Calculated properties

Crystal, Symmetry, observed, Method, Result
KEuIrH₆, "F4̄3m, cubic", -, DFT (r2SCAN), crystal density 5.71 g/cm³; E_hull (compound itself excluded from the hull) -30 meV/atom; E_coh per atom 3.30 eV per atom
zinc-blende ZnSe, F-43m, "density 5.26 g/cm³ (300 K), cohesive energy 2.58 eV per atom (printed per chemical bond, four bonds per atom pair)", r²SCAN+rVV10, crystal density 5.34 g/cm³; E_coh per atom 3.02 eV per atom
SrNi₂Ge₂, "I4/mmm, tetragonal", -, DFT (r2SCAN), crystal density 6.53 g/cm³; E_hull (compound itself excluded from the hull) -16 meV/atom; E_coh per atom 4.28 eV per atom; density of states at the Fermi energy 0.59 per eV per atom
ZrAu, "Cmcm, orthorhombic", -, optB86b-vdW, crystal density 11.93 g/cm³; E_hull (compound itself excluded from the hull) 57 meV/atom; density of states at the Fermi energy 1.17 per eV per atom
Mg5Au4Bi, P4/mmm, -, DFT-PBEsol, crystal density 9.73 g/cm³; E_hull (compound itself excluded from the hull) 12 meV/atom; density of states at the Fermi energy 0.33 per eV per atom
14H-SiC, "P3m1, trigonal", "SiC (phase not stated): density 3200 kg/m³ (filament); SiC (zinc blende, F-43m): cohesive energy 1185 kJ/mol", DFT (r2SCAN), crystal density 3.22 g/cm³; E_hull (compound itself excluded from the hull) -300 meV/atom; E_coh per atom 6.44 eV per atom
Ba₄SrO₅, "I4/m, tetragonal", -, DFT (r2SCAN), crystal density 5.82 g/cm³; E_hull (compound itself excluded from the hull) 15 meV/atom; E_coh per atom 5.20 eV per atom
Hf2ZrSnN, Cmcm, -, DFT (r2SCAN), crystal density 10.85 g/cm³; E_hull (compound itself excluded from the hull) 49 meV/atom; E_coh per atom 6.34 eV per atom; density of states at the Fermi energy 0.46 per eV per atom
YPtGa, "Pnma, orthorhombic", -, DFT (r2SCAN), crystal density 10.07 g/cm³; E_hull (compound itself excluded from the hull) -74 meV/atom; E_coh per atom 5.42 eV per atom; density of states at the Fermi energy 0.52 per eV per atom
SrY₂O₄, "Cmcm, orthorhombic", "SrY2O4 (Pnma): density 5.28 g/cm³ (polycrystal, 298 K, 98.8% dense, geometric measurement)", DFT (r2SCAN), crystal density 5.26 g/cm³; E_hull (compound itself excluded from the hull) 32 meV/atom; E_coh per atom 6.65 eV per atom
Fe₇Ni, "Im3̄m, cubic", -, DFT (r2SCAN), crystal density 8.04 g/cm³; E_hull (compound itself excluded from the hull) 2 meV/atom; E_coh per atom 4.71 eV per atom; density of states at the Fermi energy 0.30 per eV per atom
Sr₆GaN₅, "P6₃/mcm, hexagonal", -, DFT (r2SCAN), crystal density 4.41 g/cm³; E_hull (compound itself excluded from the hull) -10 meV/atom; E_coh per atom 3.89 eV per atom
Cr₄SiS₈, "F4̄3m, cubic", -, DFT (r2SCAN), crystal density 3.41 g/cm³; E_hull (compound itself excluded from the hull) 47 meV/atom; E_coh per atom 4.18 eV per atom
Sr-åkermanite (Sr₂MgSi₂O₇), "P4̄2₁m, tetragonal", -, DFT (r2SCAN), crystal density 3.68 g/cm³; E_hull (compound itself excluded from the hull) -18 meV/atom; E_coh per atom 6.12 eV per atom
W₃MoSe₈, "P6̄m2, hexagonal", -, r²SCAN+rVV10, crystal density 8.57 g/cm³; E_hull (compound itself excluded from the hull) 1 meV/atom; E_coh per atom 5.05 eV per atom
Y₃IrO, "Cmcm, orthorhombic", -, vdW-DF-cx, crystal density 7.98 g/cm³; density of states at the Fermi energy 0.68 per eV per atom
Cu₅Si₂, "Cmcm, orthorhombic", -, r²SCAN+rVV10, crystal density 7.19 g/cm³; E_hull (compound itself excluded from the hull) 117 meV/atom; E_coh per atom 4.29 eV per atom; density of states at the Fermi energy 0.32 per eV per atom
Cu(IO₃)₂, "P2₁, monoclinic", "density 5.275 g/cm³ (α, monoclinic)", r²SCAN+U, crystal density 5.19 g/cm³; E_hull (compound itself excluded from the hull) -60 meV/atom
Nb₅S₂, "I4/mmm, tetragonal", -, rev-vdW-DF2, crystal density 7.38 g/cm³; E_hull (compound itself excluded from the hull) 45 meV/atom; density of states at the Fermi energy 0.76 per eV per atom
RbInMo2O8, P-3m1, -, DFT (r2SCAN), crystal density 3.83 g/cm³; E_hull (compound itself excluded from the hull) 7 meV/atom; E_coh per atom 5.23 eV per atom
SnSiTe2, Pm, -, r²SCAN+rVV10, crystal density 5.66 g/cm³; E_hull (compound itself excluded from the hull) 215 meV/atom; E_coh per atom 3.30 eV per atom
BaRuTeO6, P312, -, DFT (r2SCAN), crystal density 5.53 g/cm³; E_hull (compound itself excluded from the hull) -12 meV/atom; E_coh per atom 4.78 eV per atom
Sc3Sb2Se, C2/m, -, DFT (r2SCAN), crystal density 5.33 g/cm³; E_hull (compound itself excluded from the hull) 20 meV/atom; E_coh per atom 4.62 eV per atom; density of states at the Fermi energy 0.36 per eV per atom
MnPdCr4S8, F-43m, -, DFT (r2SCAN), crystal density 4.10 g/cm³; E_hull (compound itself excluded from the hull) 48 meV/atom; E_coh per atom 4.15 eV per atom; density of states at the Fermi energy 0.34 per eV per atom
BaMg₄Si₃, "P4/mmm, tetragonal", -, DFT (r2SCAN), crystal density 2.90 g/cm³; E_hull (compound itself excluded from the hull) -11 meV/atom; E_coh per atom 3.20 eV per atom; density of states at the Fermi energy 0.11 per eV per atom
double perovskite Ca₂ScNbO₆, -, -, DFT (r2SCAN), crystal density 4.28 g/cm³; E_hull (compound itself excluded from the hull) -25 meV/atom; E_coh per atom 6.59 eV per atom
FeZrSbO₆, "P2₁/c, monoclinic", -, DFT (r2SCAN), crystal density 5.96 g/cm³; E_hull (compound itself excluded from the hull) 20 meV/atom; E_coh per atom 5.63 eV per atom
MoIn4, Im-3m, -, r²SCAN+rVV10, crystal density 7.27 g/cm³; E_coh per atom 3.35 eV per atom; density of states at the Fermi energy 0.07 per eV per atom
epsilon-TiO, -, "TiO (phase not stated): density 4.95 g/cm³ (298 K), cohesive energy 6.44 eV per atom", DFT (r2SCAN), crystal density 5.17 g/cm³; E_hull (compound itself excluded from the hull) -70 meV/atom; E_coh per atom 6.57 eV per atom; density of states at the Fermi energy 0.09 per eV per atom
rocksalt SrTe, -, "density 4.83 g/cm³ (rock-salt), cohesive energy 660 kJ/mol (heats of formation)", r²SCAN+rVV10, crystal density 4.83 g/cm³; E_hull (compound itself excluded from the hull) -338 meV/atom; E_coh per atom 4.26 eV per atom
MnCoP, "Pnma, orthorhombic", -, DFT (r2SCAN), crystal density 7.10 g/cm³; E_hull (compound itself excluded from the hull) -103 meV/atom; E_coh per atom 4.41 eV per atom; density of states at the Fermi energy 0.29 per eV per atom
Ho₂Pt₈B, "Pm, monoclinic", -, DFT (r2SCAN), crystal density 17.71 g/cm³; E_hull (compound itself excluded from the hull) 53 meV/atom; density of states at the Fermi energy 0.48 per eV per atom